DFT results

Compound  Symmetry  Theory  Remark  Formation energy from the elements [eV atom⁻¹]
Ga6AlN3Sb4  Imm2  PBEsol  -  0.10
orthorhombic Ti2F3Br3  Amm2  r2SCAN+D3(BJ)  -  -2.46
hexagonal AlAgSr  P-62m  PBEsol  -  -0.25
trigonal Al5Ga3N7As  P3m1  vdW-DF2  -  -0.92
CoRh3P4S4  R3  r2SCAN  -  -0.78
cubic FeBa4  Pm-3m  HSE06  -  0.27
hexagonal CsAs4N3O6  P6/mmm  HSE06+D3(BJ)  doubtful: it includes the strain energy of another functional's geometry  -0.96
orthorhombic Sn3Pb4S7  Imm2  SCAN  doubtful: it includes the strain energy of another functional's geometry  -0.49
BeMn4Se3Te2  Imm2  PBEsol  not the ground state  -0.13
trigonal VZrHfSe6  P3m1  LAK  doubtful: it includes the strain energy of another functional's geometry  -0.85
tetragonal Sr2Ca2SbBiO  I4mm  r2SCAN  -  -1.84
tetragonal AuSrTeF  P4/nmm  PET-MAD-S 1.6+D3(BJ) (machine-learned potential)  -  -2.05
tetragonal Pt5ScAs  P4/mmm  SCAN+rVV10  -  -0.90
trigonal Ga2Ag2ScSr  P-3m1  HSE06  -  -0.45
NbRu  P4/nmm  SCAN  -  -0.09
orthorhombic NbTaSr2O7  Amm2  SevenNet-l3i5 (machine-learned potential)  -  -2.96
ScZrNi4Al2  P-6m2  r2SCAN  -  -0.62
orthorhombic Al10Cu2PtIr3  Amm2  PET-MAD-S 1.6 (machine-learned potential)  -  -0.60
K2TaNbO6  Cm  BEEF-vdW  -  -2.65
Al6TeSe2S3  P3m1  r2SCAN+D4  -  -0.83
rhombohedral AuScSe2  R-3m  HSE06  doubtful: it includes the strain energy of another functional's geometry  -0.99
monoclinic InAu5Pd6  P2/m  rev-vdW-DF2  doubtful: it includes the strain energy of another functional's geometry  -0.19
tetragonal Bi2Sr5OSe  P4/mmm  PBEsol+D3(BJ)  doubtful: it includes the strain energy of another functional's geometry  -1.65
tetragonal AlV4CuTe8  P-42m  PBEsol  -  0.02